the reaction Al(CH3)2* + CuI* → Al(CH3)2I* + Cu* on Al/Cu-terminated η2-CuAl(001) (axes b < c < a) was studied in rev-vdW-DF2, where its stretched Cu-I bond length in the TS geometry (bond breaking) equals 3.23 Å, its dTS(Al-I), forming bond equals 3.86 Å, its ν‡ (magnitude of the imaginary frequency, fixed slab) equals 27 1/cm, its net Bader charge on the adsorbate in the activated complex equals -0.93 e and its ZPE difference between transition state and initial state equals -0.01 eV.